{"compound": "Ag3NbSe4", "space_group": "P-43m", "method": "PBE", "m_e* [m_0]": 1.22}
{"compound": "ZrSn3O8", "space_group": "No. 3", "method": "mBJ", "m_e* [m_0]": 0.41}
{"compound": "GaAlP2", "space_group": "No. 156", "system": "[0001] axis strained uniaxially by +1.6%", "method": "BLYP", "m_e* [m_0]": 0.12}
{"compound": "Cs4BiTaCl12", "space_group": "No. 166", "system": "-0.5% isotropic strain within the (0001) plane", "method": "PW91", "remark": "doubtful", "m_e* [m_0]": 4.62}
{"compound": "NaLiNb2O6", "space_group": "R3", "system": "-3% uniaxial strain along [0001]", "method": "LDA", "remark": "doubtful", "m_e* [m_0]": 1.41}
{"compound": "HfTiO4", "space_group": "Pc", "system": "-1% biaxial strain in the (010) plane", "method": "PBEsol", "remark": "doubtful", "m_e* [m_0]": 3.02}
{"compound": "rock-salt BaSe", "space_group": "Fm-3m", "method": "PBEsol", "m_e* [m_0]": 0.40}
{"compound": "AlIn2GaN4", "space_group": "No. 8", "system": "+0.75% [010]/[100] shear strain", "method": "TPSS", "m_e* [m_0]": 0.09}
{"compound": "SnSi2O6", "space_group": "C2", "system": "-2.4% biaxial strain in the (001) plane, other dimensions held", "method": "vdW-DF-cx", "m_e* [m_0]": 0.56}
{"compound": "Ga2AlAs3", "space_group": "No. 44", "method": "PBEsol+D3(BJ)", "m_e* [m_0]": 0.06}
{"compound": "Y3InGa3AlN8", "space_group": "No. 6", "system": "[001] axis strained uniaxially by +2%", "method": "PBE", "m_e* [m_0]": 0.23}
{"compound": "Al5P2As3", "space_group": "R3m", "method": "PBEsol", "m_e* [m_0]": 0.32}